r2SCAN predicts that tetragonal tin disulfide (SnS₂) (I4̄2d) has a V/N of 29.0 Å^3/atom.